1. Sn3SiGe4 (P3m1): PBE+D3(BJ) heat of formation 0.09 eV per atom
2. CrAgNa2O3 (P-1, no. 2): PBE+U magnetization M 0.43 μB per atom
3. Mn2IrCu (Pmmm), +2.4% uniaxial strain along [100]: GGA-PBE a-axis lattice constant 2.790 Å, lattice parameter b 3.618 Å, lattice parameter c 5.266 Å, ρ 11.42 g cm⁻³, mean distance to the closest neighbouring atom 2.604 Å, shortest Mn nearest-neighbour distance 2.580 Å
4. Nb2Se5 (I4/mmm, no. 139): GGA-PBEsol ρ 3.537 g cm⁻³, mean distance to the closest neighbouring atom 2.429 Å, a-axis lattice constant 6.759 Å, lattice parameter c 11.94 Å, mean bond length between the Se site and its 2 nearest neighbours 2.448 Å
5. ZrP2S6 (Fdd2, no. 43): GLLB-SC computed band gap 3.61 eV
6. Ni2HfSi2 (I4/mmm, no. 139), +0.8% biaxial strain in the (001) plane: GGA-PBE a-axis lattice constant 3.782 Å, lattice parameter c 9.608 Å, ρ 8.506 g cm⁻³, mean distance to the closest neighbouring atom 2.396 Å, shortest Si nearest-neighbour distance 2.267 Å, longest Si–neighbour distance in the first coordination sphere 2.305 Å
7. CoRh (C2/m), on the lattice of RuRh: GGA-PBE density of states within about 0.2 eV of the Fermi energy 1.613 states/eV per atom, Fermi velocity averaged over the Fermi surface 2.519 10⁵ m/s, spin polarisation in the vicinity of the Fermi level -30.22 %, largest on-site spin moment 1.944 μB, free-carrier plasma energy averaged over all directions 5.240 eV, ⟨ρλ⟩ (orientational average) 6.724 10⁻¹⁶ Ω m²
8. Sn3GeO4 (Cm): LDA (remark: doubtful: the cell's symmetry or starting geometry may have kept it from a lower structure) CBM effective mass 0.31 m_0
9. Ti3HfO8 (Cm, no. 8), -1.2% biaxial strain in the (010) plane: GGA-PBEsol cell volume per atom 12.3 Å³ per atom
10. InNiBaF7 (C2/c, no. 15): PBE+U heat of formation -3.08 eV per atom
11. AlGaNSb (Pmm2, no. 25): GGA-PBE (remark: doubtful) heat of formation -0.15 eV per atom
12. Hf4SSe7 (Cm, no. 8), -1.2% biaxial strain in the (100) plane: MACE-MPA-0+D3(BJ) (machine-learned potential) total energy per atom referenced to zero strain 2.866 meV per atom, mean in-plane stress σ_∥ (positive = tensile) -1.663 GPa